Calculated properties

According to sX-LDA, Cu2ZnGeTe3S (Cm) has a calculated bandgap of 0.3 eV.
At the r²SCAN+D3(BJ) level, MoNbS2Se2 (Amm2) shows a mean atomic volume of 20 Å^3/atom.
At the PET-OMat-S (machine-learned potential) level, Ga5NAs4 (Imm2) shows an arithmetic mean of the Voigt and Reuss shear moduli of 42.00 GPa, a Young's modulus (Voigt–Reuss–Hill average) of 104.5 GPa, an isotropic Poisson ratio (VRH) of 0.244, an empirical-model Hv of 6.343 GPa, an aggregate compressional wave velocity V_P of 4.853 km/s and a transverse sound velocity v_t of the polycrystalline aggregate of 2.824 km/s.
According to hybrid DFT (HSE06), Hf2TiGeO8 (C222) (on the lattice of Hf2SnGeO8) has a calculated direct gap E_g,dir of 4.466 eV.
According to DFT (PBEsol), VCrO2 (R-3m) (on the lattice of VMoO2) has a net magnetic moment μ of 0.7 μB per atom.
According to DFT (r2SCAN), Na2CaPbBr6 (R3) has a m_e* of 1.22 mₑ.
According to DFT (PBEsol), Be2Zn2TeS3 (Pm) has an average ε_∞ of 6.449 and an orientationally averaged refractive index in the long-wavelength limit of 2.539.
At the hybrid DFT (HSE06) level, HfMoSn2S8 (C2/m) (at 0.5 GPa) shows a calculated bandgap of 0.0 eV.
According to DFT (r2SCAN), AgCuMgSiSe4 (I-4) has a ρ of 4.774 g/cc, an average nearest-neighbor distance of 2.393 Å, a length of lattice vector a of 5.772 Å, a unit-cell edge length c of 11.27 Å and an average distance from the Mg site to its 4 nearest neighbors of 2.615 Å.
At the PET-MAD-S 1.6 (machine-learned potential) level, CaRh3InGe (P-6m2) shows an arithmetic mean of the Voigt and Reuss shear moduli of 51.30 GPa, a Young's modulus (Voigt–Reuss–Hill average) of 135.0 GPa, an elastic constant C11 of 161.4 GPa, an elastic constant C12 of 72.68 GPa, an elastic constant C13 of 106.3 GPa and an elastic constant C33 of 258.1 GPa.
According to DFT (r2SCAN), InAlO3 (R3m) (at 12 GPa) has a mean atomic volume of 10 Å^3/atom.
According to HSEsol, ordered Zn0.5Cd0.5At2 (P2221) (+3.6% shear strain between [010] and [001]) has a calculated bandgap of 2.6 eV.